Y7Ta3O18 (P-1) by r2SCANh, of the electrons alone, at long wavelengths -> birefringence 0.030, refractive index 2.052